Calculated properties

r2SCAN+SOC run on HfInSe2 [R-3m] finished: D(E) averaged from about 0.2 eV below to about 0.2 eV above E_F = 0.421 states/eV per atom, Fermi velocity averaged over the Fermi surface = 5.752 10⁵ m/s